Calculated properties

Crystal & Space group & System & Method & Remark & Isotropic ⁹¹Zr hyperfine coupling a [MHz] \\
\hline
monoclinic ZrO2 & P21/c & Y on Zr's site next to interstitial H, charge -1, spin 1/2, about C1 symmetry, nucleus: Zr with 7 O at 2.08 to 2.26 Å, 3.24 Å from the atom with the most spin & r2SCAN on HSE06 geometries & hardly checked against measurements for such a metal; this charge is never the stable one; much of the isotropic part may be the PAW potential's error; the isotropic part is numerically unsure by about 3 MHz; the orbital term is left out, and may be large; the isotropic part lacks core polarization; in a test radical the isotropic part was over 25% off the all-electron value & 26.2 \\
HfZrO4 & Pc & Ti on Hf's site next to Y on Hf's site, polar orthorhombic phase, Hf and Zr in alternate (001) planes, charge 0, spin 1/2, about C1 symmetry, nucleus: Zr with 7 O at 2.03 to 2.29 Å, 2.27 Å from the atom with the most spin & PBEsol on HSE06 geometries & hardly checked against measurements for such a metal; a lower, rearranged state exists; the isotropic part is numerically unsure by about 3 MHz; the isotropic part lacks core polarization & 5.36 \\